DFT results

r²SCAN gives a Li-on-Ga substitution neighboring a N-on-O substitution in monoclinic gallium(III) oxide (remark: Li_Ga–N_O(+5) has rearranged away from the named sites; the host may rearrange around Li_Ga–N_O(+5); Li_Ga–N_O(+5) may not be converged) a transition level above valence band (+5/+3) of -0.17 eV.
HSE06 gives a (001)-oriented surface of C<sub>14</sub>H<sub>10</sub>Li<sub>2</sub>O<sub>6</sub> (P2<sub>1</sub>/c, monoclinic) (H termination above H, H and O, from the bulk band edges) an ionization energy of 5.00 eV.
r²SCAN predicts that the (001) surface of CeMnGe (P4/nmm) (ending in Ce over Ge) has a work function of 2.62 eV.
r²SCAN+rVV10 gives the (100) surface of ZnMn2Te4 (Fd-3m) (ending in 2 Te over 2 Mn) a work function of 5.17 eV.
r²SCAN gives a (001)-oriented surface of TlTaS<sub>3</sub> (Pnma, orthorhombic) (S termination above Tl) a tensile surface stress averaged over directions of 0.1 N/m.
r²SCAN with HSE06 band edges predicts that Li on Ca's site in Ca2TiO4 (Pnma) (site 4a at 0 0 0) (remark: further charges may be stable) has a transition level above valence band (0/-1) of 1.45 eV and a transition level below conduction band (0/-1) of 4.38 eV.
HSE06 gives Fe<sub>i</sub> diffusion in ordered zinc-blende SiGe (net charge 0, unpaired electrons: 2) (remark: The search reached its limit of time before it had tried every likely hop, so a lower path is likelier than usual) a migration barrier (in all three dimensions) of 0.80 eV.
r²SCAN gives a F-on-O substitution neighboring a vacant Ge site in quartz-type germania (remark: a lower state of F_O–v_Ge(+2) may be missing; F_O–v_Ge(+1) can rearrange into a lower defect; F_O–v_Ge can rearrange into a lower defect) a transition level above valence band (+2/+1) of 1.02 eV.